formula & method & remark & surface reaction energy ΔE, each adsorbate in its own cell [eV] \\
\hline
reaction MoH((CH3)3CN)2Cl* + H* → Mo((CH3)3CN)2Cl* + H2* on Mo(110) & rev-vdW-DF2 & this method puts whole depositions too far uphill; a ligand is bound by another atom than usual & 1.37 \\
the reaction CH2CHCHCH* + O* → CHCHCHCH* + OH* on Ru(0001) & RPBE//rev-vdW-DF2 & not checked against measurements & 0.38 \\